Calculated properties

* pristine copper (111) substrate, surface Cu atom (bonded to 9 Cu, and to S of the adsorbate; 0.1 Å above the adsorbate-free surface's top heavy atom) beside intact adsorbed BuSH, surface coverage 1.14 nm⁻²: r2SCAN ΔSCF on r2SCAN+rVV10 geometries (remark: its lab check passed, but had no case like this) core-level Cu 2p3/2 binding energy (from the Fermi level, calibrated to one measured line) 932.79 eV, core-level Cu 2p3/2 binding-energy shift (relative to the substrate's own line) -0.01 eV, initial-state part of the Cu 2p3/2 shift (relative to the substrate's own line) 0.05 eV, final-state (screening) part of the Cu 2p3/2 shift (relative to the substrate's own line) -0.06 eV